First-principles data

| Compound | Space group | Functional | Result |
|---|---|---|---|
| trigonal K3BrCl2 | P-3m1, #164 | diffusion Monte Carlo on cohesion (with LDA's fixed nodes, against r2SCAN) | cohesive energy correction ΔE_coh from diffusion quantum Monte Carlo 0.06 eV/atom |
| cubic RhNbSb(110) | F-43m, #216 | r²SCAN | work function φ 4.57 eV |
| orthorhombic WZr3N6 | Cmc21, #36 | an optimally tuned hybrid with spin-orbit coupling | calculated band gap 2.44 eV |
| monoclinic MoBaF7 | P21/c, #14 | r2SCAN+U | volumetric mass density 4.42 g/cm³; formation energy with respect to competing phases 81 meV per atom |
| SiAs4Te8 | F-43m | r2SCAN+rVV10 | volume per atom 30.9 A^3/atom |
| Li2MgBr4 | Cmmm | HSE06 | calculated band gap 5.84 eV |
| tetragonal Au4Pd4Mg | I4/mmm, #139 | r²SCAN | total magnetic moment per atom 0.00 μ_B/atom |
| rhombohedral CsSn2As3O12 | R-3c, #167 | r²SCAN | volumetric mass density 4.69 g/cm³; formation energy with respect to competing phases -7 meV per atom; cohesion energy 4.37 eV/atom |